Within SOGGA, vanadium at the cobalt position in B2 AlCo (1-in-16 replacement) is found to have a density of states within about 0.4 eV of the Fermi energy of 0.502 states/eV per atom, an electron spin polarization in an energy window around EF of 8.79 %, a total magnetic moment per cell of 3.416 μB and a largest atomic spin magnetic moment of 1.789 μB.

Within HSE, tungsten at the molybdenum position in Mo3V3Sb2 [R32, rhombohedral] (1-in-12 replacement) is found to have a density of states within about 0.4 eV of the Fermi energy of 0.497 states/eV per atom.

Lead at the bismuth position in BiAgYb [P6_3mc, hexagonal] (1-in-12 replacement) was studied in HSE (remark: doubtful), where its density of states within about 0.4 eV of the Fermi energy equals 0.105 states/eV per atom.

Nickel at the hafnium position in rock-salt HfN (1-in-16 replacement) was studied in r2SCAN-L, where its density of states within about 0.4 eV of the Fermi energy equals 0.290 states/eV per atom.

Within r²SCAN, phosphorus at the oxygen position (3-fold site) in CuCaO2 [Cmcm, orthorhombic] (1-in-16 replacement) is found to have a density of states within about 0.4 eV of the Fermi energy of 0.237 states/eV per atom.

Within GGA-PBEsol, silicon at the germanium position (site 3 of 3) in Fe6UGe6 [P6/mmm, hexagonal] (5.56% Si substitution) is found to have a density of states within about 0.4 eV of the Fermi energy of 1.273 states/eV per atom, an electron spin polarization in an energy window around EF of -10.15 %, a total magnetic moment per cell of 27.57 μB and a largest atomic spin magnetic moment of 1.410 μB.

Within AM05, zinc at the gold position (site 2 of 4) in Au9PdPt2 [P4/mmm, tetragonal] (1-in-18 replacement) is found to have a density of states within about 0.4 eV of the Fermi energy of 0.388 states/eV per atom.

Within GGA-PBEsol, Ga9ScY2 [P4/mmm, tetragonal] is found to have a density of states within about 0.4 eV of the Fermi energy of 0.377 states/eV per atom.